We ran r2SCAN ΔSCF on r2SCAN+rVV10 geometries on a surface Al atom (bonded to 2 F and O, and to 2 F of the adsorbate; 0.9 Å below the adsorbate-free surface's top heavy atom) beside reacted NF3 (split into NO (with O from the slab, with no bond to the surface) and 3 × F (on Al)) on a-Al$_2$O$_3$ with F coverage of 7.2 nm⁻² (at a coverage of 0.90/nm²) (remark: its lab check passed, but had no case like this; one small patch, and a learned potential made the glass; the surface is metastable, as it has a lower form; other products may be lower) and found that its ΔBE(Al 2p3/2) vs. the substrate peak is 0.86 eV, its initial-state contribution to the Al 2p3/2 core-level shift relative to the substrate peak is 0.30 eV and its final-state term of ΔE$_B$(Al 2p3/2) relative to the substrate peak is 0.56 eV.
When a surface Al atom (bonded to 6 Ni and 4 Al, and to F of the adsorbate; 0.1 Å above the adsorbate-free surface's top heavy atom) beside intact adsorbed TiF4 on bare NiAl(110) (coverage 1.08 per nm²) is calculated with RPBE ΔSCF on r2SCAN+rVV10 geometries (remark: its lab check passed, but had no case like this), the ΔBE(Al 2p3/2) vs. the substrate peak is 0.54 eV.
We ran HSE06 ΔSCF on r2SCAN+rVV10 geometries on a surface Al atom (bonded to 3 N, and to Cl of the adsorbate; 0.1 Å above the adsorbate-free surface's top heavy atom) beside reacted SiMe3Cl (split into C3H9Si (on Al and N) and Cl (on Al)) on bare AlN(10-10) (coverage 1.08 per nm²) (remark: its lab check passed, but had no case like this; other products may be lower) and found that its ΔBE(Al 2p3/2) vs. the substrate peak is 1.09 eV.
When a surface Al atom (bonded to 6 Ru and 4 Al, and to I of the adsorbate; 0.1 Å below the adsorbate-free surface's top heavy atom; one of 2 alike) beside intact adsorbed SiI4 on bare RuAl(110) (coverage 1.00 per nm²) is calculated with PBEsol ΔSCF on r2SCAN+rVV10 geometries (remark: its lab check passed, but had no case like this; at best metastable, as a reacted form is lower), the ΔBE(Al 2p3/2) vs. the substrate peak is 0.32 eV.